* monoclinic HfO2 [P21/c], Ag on Hf's site, in its lowest form at each charge: r2SCAN (remark: not checked against measurements) minimum principal component of the elastic dipole tensor, charge state -3, Fermi level at the valence band maximum (positive for expansion) 10.0 eV, intermediate principal component of the defect elastic dipole in charge state -3, Fermi energy at the valence-band maximum, positive for a defect that expands the host 14.7 eV, largest eigenvalue of the defect force-dipole tensor at charge -3, with the Fermi level at the valence band edge (positive when the defect expands the lattice) 24.9 eV
* α-quartz SiO2 [P3221], N on O's site next to interstitial F, charge -1, C1 symmetry: RPBE at r2SCAN's lattice interatomic distance d_N–Si from the defect N, averaged over 2 adjacent Si atoms 1.722 Å, bond length r(F–Si) in the defect centre 1.759 Å
* elementary step cyclo[CH(SiCl$_3$)CHCHCHCH]* → cyclo[CH(SiCl$_2$)CHCHCHCH]* + Cl* over Si-terminated MoSi$_2$(112) (tetragonal phase): optB88-vdW//rev-vdW-DF2 (remark: the same calculation in rev-vdW-DF2 missed its lab check) reaction barrier measured from the adsorbed reactant 1.61 eV, transition-state energy relative to the gas-phase reactant -0.37 eV
* single Li atom on S-deficient freestanding monolayer 1H-TaS$_2$, one S atom removed from the top surface, where it lands from above: rev-vdW-DF2 (remark: the same calculation in r2SCAN+rVV10 missed its lab check) atom height above the monolayer mid-plane 3.04 Å
* the gas-phase protolysis Ir(acac)(CO)2 + HCOOH → Ir(HCOO)(CO)2 + Hacac, Hacac: acetylacetone (enol), acac: acetylacetonate: ωB97X-D3(BJ) distance between the newly bonded Ir and O atoms in the first product 2.12 Å, Ir-O Mayer BO (bond formed, product 1) 0.88, Hirshfeld partial charge on the Ir atom of the first product 0.12 e, H–O internuclear separation for the new bond in the second-listed product 1.01 Å, H–O Mayer bond order in the second product (new bond) 0.86
* solid Ni(C12H28NP2SeTe)2 (C12H28NP2SeTe has SMILES CC(C)P(=[Se])(N=P([Te-])(C(C)C)C(C)C)C(C)C), molecular crystal, space group P-1, 1 formula unit per primitive cell: rev-vdW-DF2 (remark: this method missed its lab check on differences between like compounds; this functional's sublimation energies depend on the pseudopotentials) electronic sublimation energy (no vibrational corrections) 222.6 kJ/mol, ΔH$_{subl}$ at T = 298 K 220.8 kJ/mol, negative of the intermolecular contribution to the lattice energy (−U$_{inter}$) 233.4 kJ/mol, ΔE$_{intra}$ (crystal conformation → relaxed gas-phase conformation) -10.8 kJ/mol
* aqueous conversion of [Ti(C2O4)(OH)(H2O)3]⁺ (octahedral, singlet, ligand bound by 2 carboxyl O) to [TiO(C2HO4)(H2O)4]⁺ (octahedral, singlet, ligand bound by 1 carboxyl O, protonated at carboxyl O), balanced by liquid water; ligand, in any protonation state: oxalate: ωB97M-V/SMD//B3LYP-D4 with 12 explicit outer waters and a learned potential's vibrations (remark: not checked against measurements; unsure by about 10 kJ/mol) Gibbs energy change under standard-state conditions at 25 °C 17.0 kJ/mol
* NiAl [Pm-3m], Cu at the Al position: RPBE (remark: not checked against measurements) formation energy relative to the most stable Cu site in the extreme Ni-rich limit, where a native defect has zero formation energy 0.00 eV, formation energy relative to the most stable Cu site in the extreme Al-rich limit, where a native defect has zero formation energy 1.08 eV, E$_f$ − E$_f$,min for Cu sites at mid-range chemical potentials 0.18 eV
* low-density amorphous InGaZnO$_4$ (5.53 g/cm³), O atom (bonded to 1 In and 2 Ga at 1.87 to 2.07 Å), defect-free, quenched sample 5: r2SCAN with semicore states (remark: such values missed their lab check; a learned potential made the glass) ¹⁷O C_Q 5.28 MHz
* bare RuAl(110), O atom (bonded to H and O, and to Ru of the surface) of intact adsorbed H2O2, coverage 1.00 per nm²: PBEsol ΔSCF on r2SCAN+rVV10 geometries (remark: its lab check passed, but had no case like this; at best metastable, as a reacted form is lower) Fermi-referenced O 1s XPS binding energy calibrated to a single measured peak 533.18 eV
* dipolar dissociation (DD) of an isolated TaCl$_4$(NC$_4$H$_8$) molecule by electron impact to give TaCl$_4$⁻ and isomerized NC$_4$H$_8$⁺, ligand: pyrrolidino: r2SCAN-D4//ωB97X-D3(BJ) (remark: not checked against measurements; a ground state's spin is unsure) reaction threshold energy from thermochemistry at 0 K 6.93 eV
* fluorinated (111)-oriented bixbyite In$_2$O$_3$ surface with 3.4 × 10¹⁴ bridging F atoms/cm², etch step *InF + *O + HF(g) + H2O(g) → *InF-F + *O-H + H2O(g) (HF splitting its H-F bond over InF and O, with H2O as the proton's relay), at a site with one In that starts bonded to O at 2.15, O at 2.16, O at 2.20, O at 2.25, O at 2.27 and F at 2.28 Å, 1.78 nm² cell: r2SCAN+rVV10 (remark: not checked against measurements) ΔE$_{ads}$ of the co-adsorbed reactant pair (negative if favorable) -2.32 eV
* hydrolysis of the Si-Si bond in SiH$_2$(SiH$_3$)-SiH$_3$ (a cluster model of silicon) in aqueous solution, 3 further explicit waters, in pure water, an alternative to the lowest path found, direct path with no adduct: LC-ωPBE-D3(BJ)/SMD//B3LYP-D4 (remark: this method missed its lab check) free energy of activation ΔG$_{act}$ (25 °C, max. rise from reactants or any prior minimum) 149.0 kJ/mol
* bare Mo(110), MoCl5 adsorbed on a full inhibitor layer of phenol (bound by phenol → C6H5O* + ½ H2; 2.6 per nm²), less one molecule per cell,, 1.54 nm² cell: r2SCAN+rVV10 shortest Mo(molecule)–Mo(surface) distance 2.63 Å, d(Cl_ads–Mo_surf), shortest 2.45 Å, z-position of the precursor Mo relative to the top heavy atom of the undisturbed layer 0.0 Å, Bader charge of the adsorbate -1.72 e
* Ga$_2$O$_3$ (amorphous), Ga atom (bonded to 4 O; to 5 O without the defect; 2.12 Å from the defect) at an O vacancy (charge 0; the missing O was bonded to 4 Ga; nearest metals Ga at 1.4 Å, Ga at 2.0 Å, Ga at 2.1 Å, Ga at 2.2 Å and Ga at 3.4 Å): r2SCAN (remark: not checked against measurements; a learned potential made the glass; with the core hole its sign may differ) initial-state Ga 1s binding energy relative to the average for gallium in the defect-free film 0.11 eV, initial-state Ga 1s core-level binding energy shift relative to the same atom in the defect-free structure 0.21 eV
* scission of surface-bound P(CH$_3$)$_3$ into surface-bound P(CH$_3$)$_2$ and CH$_3$ on the Al termination of θ-CuAl$_2$(001): RPBE//rev-vdW-DF2 reaction barrier measured from the adsorbed reactant 1.74 eV, transition-state energy relative to the gas-phase reactant 1.24 eV
* pristine TiN(100), reaction [C5HF6O2]* + MoCl5 → Cl* + [C5HF6O2]MoCl4* at a full inhibitor layer of hexafluoroacetylacetone (enol) (bound by Hhfac → C5HO2F6* + ½ H2; 2.8 per nm²), 1.78 nm² cell, gas at 10 Pa: transition-state theory on rev-vdW-DF2//r2SCAN+rVV10 (remark: not checked against measurements; from a constrained structure, not a true saddle; the adsorbed precursor is ionized, so this holds only at about one per cell; with estimated vibrations) log10 of the surface reaction rate constant relative to the adsorbed state, k in s⁻¹, T = 400 °C -16.9
* gaseous BMe, name: methylboron: binary-encounter-Bethe (BEB) theory on Hartree-Fock orbitals with an ωB97M-V threshold (remark: not checked against measurements) Maxwellian EII rate coefficient at kT_e = 2 eV 3e-16 m³/s, Maxwellian EII rate coefficient at kT_e = 3 eV 1.8e-15 m³/s, Maxwellian EII rate coefficient at kT_e = 5 eV 9.4e-15 m³/s, Maxwellian EII rate coefficient at kT_e = 10 eV 4.2e-14 m³/s
* β-Si$_3$N$_4$(0001) bearing 6.0 NH$_2$ groups and 6.0 NH groups per nm², reaction N-H* + Zr(NMe2)4 → N-Zr(NMe2)3* + HNMe2 (first ligand exchange), 1.50 nm² cell: r2SCAN+rVV10 new Zr-N bond length in the product 2.14 Å
* gaseous TaCl4(OPh), name: tetrachloro(phenoxo)tantalum: ωB97X-D3(BJ) zero-point vibrational energy (ZPVE) 2.758 eV
* the reaction CH3C(CH)O* + O* → CH3C(C)O* + OH* on Ru(10-15): harmonic transition-state theory on r2SCAN+rVV10//rev-vdW-DF2 (remark: the same calculation in rev-vdW-DF2 missed its lab check on barriers) log10(k$_f$/s⁻¹) at 200 °C, per site at unit coverages -0.2, log10(k$_f$/s⁻¹) at 300 °C, per site at unit coverages 2.2, log10(k$_f$/s⁻¹) at 400 °C, per site at unit coverages 3.8, log10 of the backward rate constant in site⁻¹ s⁻¹ at 300 °C and unit coverages -2.5
* CCHCHC(C)O(ads) → CCHCHCO(ads) + C(ads) on Ir(211): harmonic transition-state theory on RPBE//rev-vdW-DF2 (remark: the barrier may be far too high, as the path may not begin at the reactant's lowest pose) log10 of the forward rate constant in s⁻¹ at 200 °C 4.0, log10 of the forward rate constant in s⁻¹ at 300 °C 5.8, log10 of the forward rate constant in s⁻¹ at 400 °C 7.0, log10 of the backward rate constant in site⁻¹ s⁻¹ at 300 °C and unit coverages -0.4
* gaseous WI5, name: tungsten pentaiodide: ωB97M-V//ωB97X-D3(BJ) (remark: not checked against measurements; unsure, as CCSD(T) disagrees) vertical IE 8.11 eV
* Cl replacing Si at the Σ11 (113)[1-10] STGB in fluorite-structure NiSi$_2$, one solute atom per 0.72 nm²: RPBE (remark: not checked against measurements) Rice-Wang strengthening energy per solute atom (positive = strengthening, negative = embrittling), solute in its most stable site on either fracture surface -2.04 eV
* reaction star-C4* → CCC* + C* on Ru/Si-terminated CsCl-type RuSi(110), star-C4: three bare carbon atoms around a fourth: harmonic transition-state theory on r2SCAN+rVV10//rev-vdW-DF2 (remark: the same calculation in rev-vdW-DF2 missed its lab check on barriers) log10 of the forward rate constant in s⁻¹ at 200 °C 1.2, log10 of the forward rate constant in s⁻¹ at 300 °C 3.4, log10 of the forward rate constant in s⁻¹ at 400 °C 4.9, log10 of the backward rate constant in site⁻¹ s⁻¹ at 300 °C and unit coverages -0.9
* gallium zinc oxide (amorphous, 1 Ga per 2 Zn), O atom (bonded to 1 Ga and 2 Zn; 3.21 Å from the defect) at an O vacancy (charge +2; the missing O was bonded to 4 Zn; nearest metals Zn at 2.1 Å, Zn at 2.4 Å, Zn at 2.5 Å, Zn at 2.9 Å and Ga at 3.0 Å): r2SCAN (remark: such values missed their lab check; a learned potential made the glass; includes a lasting rearrangement of the glass) ¹⁷O C_Q 4.95 MHz, EFG asymmetry parameter η 0.62
* bare, unpassivated (0001) surface of the α polymorph of Al$_2$O$_3$, Si atom (in C3H9Si; bonded to 3 C, and to O of the surface) of the adsorbed product of the step SiMe3Cl → SiMe3* + Cl*, coverage 0.73 per nm²: r2SCAN on r2SCAN+rVV10 geometries (remark: the product may have lower forms) net Bader charge of the silicon atom in the ground state 2.88 e, Bader atomic charge q(Si) in the core-hole final state, hole charge counted 2.11 e, Bader electrons gained by the adsorbate upon core-hole creation (overestimates the charge transfer) 0.25
* Hf$_{0.5}$Zr$_{0.5}$O$_2$ (Pca2₁) doped with Ce at 6.25% of the cation sublattice, clamped to the polar phase's (111) plane at +3% biaxial strain, in its own lowest orientation, one quasi-random Hf15Zr15Ce2O64 cell: r2SCAN+rVV10 (remark: not checked against measurements) total energy relative to the ferroelectric orthorhombic (Pca2_1) film 0.0 meV per formula unit
* the gas-phase reaction YCl3(NCMe) → YCl3 + MeCN, NCMe: acetonitrile: PBE0-D3(BJ) Y-N bond length to the leaving ligand in the reactant 2.401 Å, cumulative Wiberg-Mayer bond order of the leaving ligand to the remaining fragment 0.38, relaxed force constant of the dissociating bond 90 N/m, Bader fragment charge of the leaving ligand before dissociation 0.06 e, bond snapping energy (electronic, unrelaxed fragments) 137 kJ/mol
* SiIN(CH$_3$)$_2$ on the Si-terminated C49-TiSi$_2$(021) surface (a < c < b): RPBE//rev-vdW-DF2 (remark: the same calculation in rev-vdW-DF2 missed its lab check) ΔE$_f$ (references: CH$_4$(g), NH$_3$(g), SiH$_4$(g), HI(g), H$_2$(g)) 1.11 eV
* ligand redistribution WF$_6$(g) + SiH$_2$Cl$_2$(g) → WHF$_5$(g) + SiHCl$_2$F(g): r2SCAN-D4//ωB97X-D3(BJ) (remark: not checked against measurements) enthalpic barrier at 298 K from infinitely separated reactants along the singlet reaction path 94.7 kJ/mol
* reactant complex of the gas-phase oxidative addition Ru(chd)(CO)2 + HCl → RuH(chd)Cl(CO)2, singlet; chd: 1,3-cyclohexadiene: PBE0-D3(BJ)//ωB97X-D3(BJ) (remark: not checked against measurements) H − H(separated reactants) at 298 K -38.8 kJ/mol